At the ωB97M-V//ωB97X-D3(BJ) level, the gas-phase dissociation GaH(OMe)⁻ → GaH⁻ + OCH3 (remark: not checked against measurements) shows an E_diss at 0 K of 3.70 eV.

At the rev-vdW-DF2 on r2SCAN+rVV10 geometries level, single Mg adatom on a free-standing pristine 1T-ZrS2 monolayer (remark: not checked against measurements; may not be converged) shows a permeation barrier across the sheet, referenced to the landing site of 3.37 eV.

At the r2SCAN+rVV10//rev-vdW-DF2 level, the reaction CoCl2* → CoCl* + Cl* on Co(0001) (remark: the same calculation in rev-vdW-DF2 missed its lab check; it probably has a faster way to split) shows a forward activation barrier from the adsorbed reactant of 0.10 eV and an apparent activation energy relative to the gas-phase reactant of -3.01 eV.

According to PBEsol, Ta on Zr's site next to a vacancy of Zr in rock-salt ZrN in Fm-3m (in the lowest form on its migration path) (remark: a rival form or path lies close; not checked against measurements) has an algebraically smallest eigenvalue of Pij, the elastic dipole tensor (positive if the crystal expands) of -10.3 eV, a second-largest principal component of the elastic dipole tensor (positive if the defect expands the lattice) of -10.3 eV and a largest eigenvalue of the defect force-dipole tensor (positive when the defect expands the lattice) of -9.7 eV.

At the r²SCAN level, a Zn atom (bonded to 5 O; 3.35 Å from the defect) at an O vacancy holding one H (charge +1; as H on metal; the missing O was bonded to 2 Ga and 1 Zn; nearest metals Ga at 1.8 Å, Ga at 2.1 Å, Ga at 3.2 Å, Zn at 3.4 Å and Zn at 3.4 Å) in amorphous 1:1:2 indium-gallium-zinc oxide (remark: not checked against measurements; a learned potential made the glass; includes a lasting rearrangement of the glass; without the cell's charged background, about 0.2 eV higher per unit of positive charge; with the core hole its sign may differ) shows an initial-state Zn 1s core-level binding energy shift relative to the Zn average in the defect-free film of -0.17 eV and a Zn 1s binding energy shift in the initial-state approximation, relative to the same atom without the defect of 0.06 eV.

At the CCSD(T)//ωB97X-D3(BJ) level, gaseous BFBr2 (name: dibromofluoroborane) shows a first vertical ionization energy of 11.09 eV and an adiabatic IE of 10.79 eV.

At the transition-state theory on optB88-vdW//r2SCAN+rVV10 level, the reaction O-H* + Ru(C6H6)(chd) → O-Ru(chd)(C6H6·H)* (Ru(C6H6)(chd) = (benzene)(1,3-cyclohexadiene)ruthenium) on amorphous HfO2 surface with an OH density of 6.7 nm⁻² (1.19 nm² cell, gas at 10 Pa) (remark: r2SCAN+rVV10 missed its lab check on sticking probabilities; a lower path may exist; one patch of a glass that a learned potential made; the product can fall back, so it assumes a further step that takes 1 s; with estimated vibrations) shows a common logarithm of the net per-site reaction rate in s⁻¹ at 150 °C, competition from other reactions ignored of -12.7, a common logarithm of the net per-site reaction rate in s⁻¹ at 250 °C, competition from other reactions ignored of -12.2, a common logarithm of the net per-site reaction rate in s⁻¹ at 350 °C, competition from other reactions ignored of -12.7 and a common logarithm of the net per-site reaction rate in s⁻¹ at 450 °C, competition from other reactions ignored of -13.0.

At the LDA level, Zn and Ti co-doped wurtzite AlN (16.7% and 16.7% of cation sites, respectively) ((0001) film at +1% biaxial strain, one quasi-random Al32Zn8Ti8N48 cell, single domain) (remark: the same calculation in r2SCAN+rVV10 missed its lab check) shows a substrate-clamped piezoelectric constant d33,f in the out-of-plane direction of 8.47 pm/V.

According to ωB97M-V//ωB97X-D3(BJ), the gas-phase ion-pair formation e⁻ + InH(NEt2) → InH⁻ + NEt2⁺ (rearranged) + e⁻ (remark: not checked against measurements) has a reaction threshold energy from thermochemistry at 0 K of 5.87 eV.

According to r²SCAN, an O atom (bonded to 4 In; 3.58 Å from the defect) at an O vacancy holding one H (charge +1; as H on metal; the missing O was bonded to 3 In; nearest metals In at 2.0 Å, In at 2.1 Å, In at 2.8 Å, In at 3.3 Å and In at 3.7 Å) in amorphous oxide of In and Zn in the atomic ratio 2:1 (remark: not checked against measurements; a learned potential made the glass; without the cell's charged background, about 0.2 eV higher per unit of positive charge; with the core hole its sign may differ) has an initial-state O 1s core-level binding energy shift relative to the O average in the defect-free film of 0.50 eV and an O 1s binding energy shift in the initial-state approximation, relative to the same atom without the defect of 0.01 eV.

According to optB88-vdW//rev-vdW-DF2, the CHCHCHC* fragmentation step giving CHCHC* + CH* on an Rh(111) slab (remark: the same calculation in rev-vdW-DF2 missed its lab check) has a forward activation barrier from the adsorbed reactant of 0.94 eV.

At the r2SCAN+rVV10 level, the reaction HfCl4 → HfCl3* + Cl* (dissociative adsorption) on uncovered monoclinic ZrO2(-111) (1.33 nm² cell) shows a transition-state interatomic distance of the Hf–O bond made in the reaction of 1.94 Å, a transition-state interatomic distance of the Cl–Zr bond made in the reaction of 3.07 Å, a transition-state interatomic distance of the Hf–Cl bond broken in the reaction of 2.61 Å and a lower bound on the size of the imaginary frequency along the reaction coordinate at the TS of 71 cm⁻¹.

At the a collision-limit estimate on r2SCAN-D4//PBE0-D3(BJ) level, the gas-phase reaction WCl5(NH3) → WCl5 + NH3 (remark: not checked against measurements; spin-orbit coupling is treated only roughly) shows a log10 k∞ (s⁻¹), upper bound, 200 °C of 4.6, a log10 k∞ (s⁻¹), upper bound, 300 °C of 6.7 and a log10 k∞ (s⁻¹), upper bound, 400 °C of 8.2.

According to HSE06-D3(BJ)//r2SCAN+rVV10, the reaction OH* + Si(nBu)(OH)3 → C4H11O3Si* + H2O (Si(nBu)(OH)3 = butyltrihydroxysilane) on amorphous Al2O3 surface with an OH density of 7.2 nm⁻² (1.11 nm² cell) (remark: not checked against measurements; one patch of a glass that a learned potential made; the slab has a lower form) has a reaction energy before product desorption, relative to the separated reactants of -1.51 eV, a ΔE_rxn (separated reactants → separated products) of -0.61 eV and a reaction energy for desorption of the gaseous product of 0.90 eV.

At the PBEsol ΔSCF on r2SCAN+rVV10 geometries level, an O atom (bonded to C, and to Al of the surface) of intact adsorbed EtCOOH on clean NiAl(110) surface (coverage 1.08 per nm²) (remark: its lab check passed, but had no case like this) shows a BE(O 1s) relative to the Fermi edge with single-line experimental calibration of 532.76 eV.

At the ωB97M-V/SMD//B3LYP-D4 with no outer waters level, [SiF(OH)3] (solvent: water) (tetrahedral, singlet) shows a Wiberg index W_Si–F of 0.62 and a Si-OH bond order (Wiberg) of 0.77.